Computed values

H2S adsorbed on AlN(0001) with OH on 3/4 of the top Al atoms and H2O on the remaining 1/4, adsorbed without dissociation, 1.00/nm²; RPBE-D3//r2SCAN+rVV10 (remark: not checked against measurements; the slab has an unscreened polarization field; the surface is metastable, as it has a lower form); energy of adsorption, negative when adsorption is favorable: -0.28 eV
bare Rh(111), C atom (bonded to H and 2 C, and to Rh of the surface) of intact adsorbed hexafluoroacetylacetone (enol), coverage 1.01 per nm²; r2SCAN on r2SCAN+rVV10 geometries; Bader atomic charge q(C) in the electronic ground state: -0.11 e; Bader charge on C in the core-hole state, including the charge of the hole: -1.14 e; increase in the adsorbate's Bader electron population with the core hole (an overestimate of the charge transfer): 0.85
the gas-phase dissociation SnH2(SiH3) → SnH(SiH3) + H; PBE0-D3(BJ)//ωB97X-D3(BJ) (remark: not checked against measurements); bond dissociation energy at 0 K: 2.12 eV
GaN (P63mc), In on Ga's site at the I1 stacking fault on (0001), charge 0; PBEsol on r2SCAN geometries (remark: not checked against measurements); ΔE_seg (site adjacent to the fault plane, nearest position, negative = segregation favored): -0.001 eV
amorphous SiBCN with 8% H (modelled as Si28B24N54C8H10), reaction Si-C + H2 → Si-H + H-C of one molecule with one Si-C bond, at one 1.9 Å bond picked as typical, with the attacked Si bonded to 2 N and 2 C, and the leaving C to 2 B and 2 Si at angles of 95°, 115° and 130° to the bond; r2SCAN on r2SCAN+rVV10 geometries (remark: barely checked against measurements; the glass is a bond-switching model; other bonds change too; this glass's gap and easiest reactions may be those of defects; probably about 0.2 eV too low, to judge by coupled cluster on molecules); relative TS energy ΔE_TS (w.r.t. the gas-phase reactant and guest-free glass): 3.05 eV; barrier to reaction from the molecule's energetically most favourable state beside the bond: 0.84 eV
Pd2Al3 (P-3m1, no. 164), randomly placed Pd atoms on Al sites, defect-to-lattice-site ratio 6.0:100, corresponding to 10% of the aluminum positions; PBEsol; r.m.s. atomic displacement √⟨u²⟩ relative to the lattice sites: 0.16 Å; largest principal strain against the perfect crystal at equal volume (in any cell, uncertain by up to 2 points): 1.1 %
the reaction CH3C(C)CH2* → CH3C(C)CH* + H* on Si-terminated TaSi2(10-12); rev-vdW-DF2; C-H bond length in the transition state (breaking bond): 1.57 Å; TS imaginary mode frequency with a frozen slab (absolute value): 995 1/cm; net adsorbate charge at the transition state from Bader analysis: -2.45 e; ΔZPE‡ (forward): -0.12 eV
ordinary oxygen site in the vicinity of the interface of amorphous Al2O3 on amorphous InGa3Zn2O8, 3.9 Å into the amorphous InGa3Zn2O8 from interface 2, total charge +1, reaction: O-H → H on another O, sought towards the channel's middle; r2SCAN + harmonic transition-state theory (remark: one path at one site in one model; only H's modes are counted; no tunnelling; not checked against measurements); H/D KIE for the reverse step at 125 °C: 3.1; H/D KIE for the reverse step at 400 °C: 2.1
a free-standing (001) film of 6 cation layers cut from polar orthorhombic (Pca21) HfO2, polar axis c, with 3 H2O taken up on each face and 1 × (H⁺ taken off on the positive face and H⁺ added on the negative face) per 26 Å² cell; r2SCAN+rVV10 (remark: not checked against measurements; some molecules are loosely bound and turn easily; sensitive to the arrangement of H; the k-mesh can miss a band edge); ionisation potential at the positive polar surface: 6.38 eV; IP (P⁻ surface): 5.26 eV
Ti-substituted In2O3 (Ia-3, 6.25% of the In sublattice, dopant concentration 1.9×10²¹ cm⁻³), ordered neutral dopants, site CN = 6 (O neighbors), undoped-host lattice (r2SCAN), site sym. 2, w/o SOC; r2SCAN (remark: not checked against measurements; another form is close in energy, and other methods may prefer it); E_F − E_C: 1.467 eV
clean AlN(11-20) surface, neutral Ge atom on Al's site, in-plane supercell area of 1.07 nm²; r2SCAN+rVV10 (remark: this method missed its lab check; the reference has a trapped carrier, so it depends on that one's depth); segregation energy from the fifth atomic layer to the top atomic layer (negative if favourable): -2.30 eV; segregation energy from the fifth atomic layer to the second atomic layer (negative if favourable): -0.70 eV; segregation energy from the fifth atomic layer to the third atomic layer (negative if favourable): -0.51 eV; segregation energy from the fifth atomic layer to the fourth atomic layer (negative if favourable): -0.21 eV
a free-standing (111) film of 3 cation layers cut from polar orthorhombic (Pca21) ZrO2, polar axis c, with 1 × (F⁻ added on the positive face and O replaced by F on the negative face) per 46 Å² cell; r2SCAN+rVV10 (remark: not checked against measurements); effective coordination number (ECN) in cation layer 1, counting from the positively polarised face: 5.8; effective coordination number (ECN) in cation layer 2, counting from the positively polarised face: 6.7; effective coordination number (ECN) in cation layer 3, counting from the positively polarised face: 5.8